Mg4MnTe4Se (space group I-4) / r²SCAN+rVV10 / shear modulus: 13.6 GPa / Young's modulus: 36.7 GPa / Poisson's ratio (μ): 0.35 / density: 3.92 g cm⁻³ / incompressibility K: 41.6 GPa / A^U: 1.0
Ba2Pd(AsO4)2 (space group C2/m) / DFT (r2SCAN) / shear modulus: 20.7 GPa / Young's modulus: 55.5 GPa / Poisson's ratio (μ): 0.34 / density: 4.79 g cm⁻³ / incompressibility K: 55.9 GPa / A^U: 2.4
AgMo6S8 Chevrel phase / DFT (r2SCAN) / shear modulus: 30.7 GPa / Young's modulus: 81.9 GPa / Poisson's ratio (μ): 0.33 / density: 5.69 g cm⁻³ / incompressibility K: 76.1 GPa / A^U: 2.6
C2H7O8PSr (space group P2_1/c) / r²SCAN+rVV10 / shear modulus: 23.0 GPa / Young's modulus: 58.7 GPa / Poisson's ratio (μ): 0.28 / density: 2.60 g cm⁻³ / incompressibility K: 41.6 GPa / A^U: 1.1